Formula  Method  Remark  Theoretical Tauc gap [eV]  Refractive index at 633 nm
a-BSiMgPOx (B:Si:Mg:P = 30:26:24:20)  r²SCAN with HSE06's shift  a learned potential made the glass  7.295  1.504